rock-salt BaSe (Fm-3m, No. 225), wavelength: 355, thickness: 2000, diameter: 80, bias: 5, gap: HSE06, bands: semilocal, electron mobility: 42, hole mobility: 22, shift: 0.59 by a device simulation on DFT inputs (remark: with an input set by hand) => μ_n (photodiode) 42.0 cm²/(V s), hole mobility in the photodiode 22.0 cm²/(V s)
In2SrAs2 (20-21) (P63/mmc, No. 194) by r²SCAN+rVV10 => surface energy σ 0.85 J/m2
goethite (FeO(OH)) (Pnma) by HSE => calculated E_g 3.34 eV
BeZnS2 (R3m, No. 160), temperature: 300 by r²SCAN+rVV10 => max. principal κ_L (300 K, BTE, r2SCAN) 30.28 W/(m·K), direction-averaged phonon thermal conductivity of the isotopically pure crystal at room temperature from the Boltzmann transport equation with r2SCAN 30.47 W/(m·K), r2SCAN BTE 4ph share of heat-carrying phonon scattering at room temperature 7.6 %, thermal-conductivity-weighted median phonon mean free path at room temperature from r2SCAN BTE calculations 128.0 nm, lattice thermal conductivity along the a axis at room temperature from the Boltzmann transport equation with r2SCAN 30.28 W/(m·K), κ_lat,b (300 K, BTE, r2SCAN) 30.28 W/(m·K)
IrNaO2 (01-12) (R-3m, No. 166) by r²SCAN => surface energy σ 1.67 J/m2
NbB12 (331) (Fm-3m, No. 225) by r²SCAN => surface energy σ 2.43 J/m2
FeLiF4 (P21/c, No. 14) by r²SCAN+U => highest magnetic moment on any atom 4.03 μ_B, saturation magnetic polarisation J_s 0.00 T, min(E_non-FM) − E_FM -57 meV per magnetic atom
AuCuSiTe3 (Cm, No. 8) by r²SCAN => formation energy -0.05 eV per atom
Ga3Zn3Mo (R3, No. 146) by r²SCAN (remark: the magnetic order is undecided) => magnetic moment per atom 0.01 Bohr magnetons per atom
TlBaCu4Se4 (Cmmm), (021) surface by r²SCAN => vacuum work function 4.64 eV
Ga12ZnK4P10 (I-43m, No. 217) by HSE => calculated E_g 1.53 eV
Al2O3 (Cm) by r²SCAN => optical dielectric constant 2.84, min. optical phonon freq. (Γ point) 25 cm^-1, max. Gamma-point phonon frequency (incl. LO/TO splitting) 994 cm^-1 [lab value: Al2O3 (R-3c): electronic permittivity = 3.1 (single crystal, 300 K)]